[DFT (PBEsol)] α-PbO2-type germanium dioxide: polycrystalline shear modulus in the Voigt-Reuss-Hill approximation = 133.4 GPa, Young's modulus E in the Hill approximation = 337.6 GPa, ν (Hill average) = 0.266, polycrystalline P-wave velocity = 8.164 km/s, shear sound speed (polycrystalline) = 4.611 km/s; vs experiment: GeO2 (amorphous): Poisson's ratio 0.21, longitudinal speed of sound 3.61 km/s (290 K), transverse speed of sound 2.21 km/s (290 K); GeO2 (amorphous, vitreous): shear modulus 18.1 GPa (298 K), Young's modulus 45 GPa (77 K)